With RPBE//rev-vdW-DF2, we obtain for the reaction Hf(MeCp)2(NH)* → Hf(MeCp)2* + NH* on Hf/N-terminated HfN(100) (remark: this method puts whole depositions too far uphill; an adsorbate's ring lies on the surface, and has nearly left its metal) a reaction energy for separately adsorbed reactants and products of 1.11 eV.